Simulation summary

amorphous Al39La37Mg24 oxide by r2SCAN+rVV10 (remark: a learned potential made the glass) -> average Al Born effective charge Z* 2.59 e, average La Born effective charge Z* 3.94 e, average Mg Born effective charge Z* 2.00 e, average O Born effective charge Z* -2.14 e
a-ITZO (Zn:In:Sn = 45:34:21) by r2SCAN+rVV10 (remark: a learned potential made the glass) -> average In Born effective charge Z* 3.27 e, average O Born effective charge Z* -2.11 e, average Sn Born effective charge Z* 3.95 e, average Zn Born effective charge Z* 2.15 e
amorphous Sb30Ga23Te47 by r2SCAN+rVV10 (remark: a learned potential made the glass) -> average Ga Born effective charge Z* 2.35 e, average Sb Born effective charge Z* 1.39 e, average Te Born effective charge Z* -2.05 e
amorphous Hf42Ti35La18Si5 oxide by r2SCAN+rVV10 (remark: a learned potential made the glass) -> average Hf Born effective charge Z* 5.07 e, average La Born effective charge Z* 4.43 e, average O Born effective charge Z* -2.48 e, average Si Born effective charge Z* 3.52 e, average Ti Born effective charge Z* 4.64 e
amorphous boron aluminum silicon oxide (Al/(B+Al+Si) = 0.32, Si/(B+Al+Si) = 0.25) by r2SCAN+rVV10 (remark: a learned potential made the glass; the cells have voids) -> average Al Born effective charge Z* 2.73 e, average B Born effective charge Z* 2.17 e, average O Born effective charge Z* -1.60 e, average Si Born effective charge Z* 3.15 e
amorphous hafnium aluminum lanthanum zirconium oxide (Al/(Hf+Al+La+Zr) = 0.25, La/(Hf+Al+La+Zr) = 0.21, Zr/(Hf+Al+La+Zr) = 0.12) by r2SCAN+rVV10 (remark: a learned potential made the glass) -> average Al Born effective charge Z* 2.93 e, average Hf Born effective charge Z* 4.80 e, average La Born effective charge Z* 4.20 e, average O Born effective charge Z* -2.38 e, average Zr Born effective charge Z* 4.92 e
amorphous aluminum zirconium hafnium oxide (Zr/(Al+Zr+Hf) = 0.31, Hf/(Al+Zr+Hf) = 0.08) by r2SCAN+rVV10 (remark: a learned potential made the glass) -> average Al Born effective charge Z* 2.93 e, average Hf Born effective charge Z* 4.70 e, average O Born effective charge Z* -2.15 e, average Zr Born effective charge Z* 4.76 e
amorphous Si69H20N11 at 2.355 g/cm³ by r2SCAN+rVV10 (remark: a learned potential made the glass) -> average H Born effective charge Z* -0.63 e, average N Born effective charge Z* -3.35 e, average Si Born effective charge Z* 0.73 e
a-Se-Ge-As (36 at.% Ge and 20 at.% As, balance Se) by r2SCAN+rVV10 (remark: a learned potential made the glass) -> average As Born effective charge Z* 0.02 e, average Ge Born effective charge Z* 2.11 e, average Se Born effective charge Z* -1.70 e
amorphous Sn57In20Si14Zn9 oxide by r2SCAN+rVV10 (remark: a learned potential made the glass) -> average In Born effective charge Z* 3.35 e, average O Born effective charge Z* -2.00 e, average Si Born effective charge Z* 3.32 e, average Sn Born effective charge Z* 4.01 e, average Zn Born effective charge Z* 2.22 e
a-HfLaAlON (27.6 at.% Hf, 8.9 at.% La, 2.3 at.% Al, 39.1 at.% O and 22 at.% N) by r2SCAN+rVV10 (remark: a learned potential made the glass) -> average Al Born effective charge Z* 2.85 e, average Hf Born effective charge Z* 4.68 e, average La Born effective charge Z* 4.27 e, average N Born effective charge Z* -3.22 e, average O Born effective charge Z* -2.65 e
amorphous boron silicon yttrium oxide (Si/(B+Si+Y) = 0.24, Y/(B+Si+Y) = 0.21) by r2SCAN+rVV10 (remark: a learned potential made the glass) -> average B Born effective charge Z* 2.27 e, average O Born effective charge Z* -1.74 e, average Si Born effective charge Z* 3.31 e, average Y Born effective charge Z* 3.63 e
a-ZrLaON (34 at.% Zr, 1.8 at.% La, 51.4 at.% O and 12.8 at.% N) by r2SCAN+rVV10 (remark: a learned potential made the glass) -> average La Born effective charge Z* 4.39 e, average N Born effective charge Z* -3.36 e, average O Born effective charge Z* -2.69 e, average Zr Born effective charge Z* 5.09 e
amorphous Hf52Si26La22 oxide by r2SCAN+rVV10 (remark: a learned potential made the glass) -> average Hf Born effective charge Z* 4.81 e, average La Born effective charge Z* 4.20 e, average O Born effective charge Z* -2.29 e, average Si Born effective charge Z* 3.42 e
amorphous titanium lead oxide (Ti0.8Pb0.2O1.8) by r2SCAN+rVV10 (remark: a learned potential made the glass) -> average O Born effective charge Z* -2.68 e, average Pb Born effective charge Z* 3.43 e, average Ti Born effective charge Z* 5.17 e
amorphous silicon aluminum titanium oxide (Al/(Si+Al+Ti) = 0.16, Ti/(Si+Al+Ti) = 0.15) by r2SCAN+rVV10 (remark: a learned potential made the glass) -> average Al Born effective charge Z* 2.72 e, average O Born effective charge Z* -1.72 e, average Si Born effective charge Z* 3.31 e, average Ti Born effective charge Z* 3.88 e